Simulation summary

crystal	symmetry	system	functional	result
Nb3VCr2Co2	Cmcm	-	HSE12s	density of states within about 0.4 eV of the Fermi energy 0.461 states/eV per atom
lead(IV) sulfide	P6$_3$mc	-	r²SCAN+rVV10	atomic volume 24.2 Å³/atom
Sr4AuAg3	Pmm2	on the lattice of Sr4AuZn3	hybrid DFT (HSE06)	density of states within about 0.2 eV of the Fermi energy 0.459 states/eV per atom
Al$_2$In$_3$PSb$_4$	C2	-3% (001) biaxial strain	r²SCAN50	computed band-gap energy 3.13 eV